Simulation summary

We ran LDA on a neutral Se monovacancy in a sheet of In2 S2 Se1 (35-atom supercell) and found that its vacuum work function is 5.49 eV. When the (100) surface of CaPd2Zn2 (I4/mmm) (6.1 Å film) is calculated with r²SCAN+D3(BJ)-ATM, the vacuum work function is 3.85 eV. We ran LDA on a (001) slab of Ag2 O4 P1 (Fddd) (14.8 Å thick) and found that its vacuum work function is 7.37 eV. When a (010) slab of Si4 Y3 Zn2 (C2/m) (8.1 Å thick) is calculated with vdW-DF2, the vacuum work function is 4.31 eV. When the (110) surface of Ag4CuIn (P4/mmm) (8.4 Å film) is calculated with optPBE-vdW, the vacuum work function is 4.48 eV. When the (100) surface of WTi2VO8 (Cmmm) (9.8 Å film) is calculated with PBEsol (remark: not the ground state), the vacuum work function is 5.02 eV. We ran PBEsol on a (100) slab of Ge2 N1 Sc2 Y2 (I4/mmm) (10.6 Å thick) and found that its vacuum work function is 3.33 eV. When the (100) surface of Sc4Ru3Co (I4/mmm) (4.4 Å film) is calculated with PBEsol, the vacuum work function is 3.70 eV.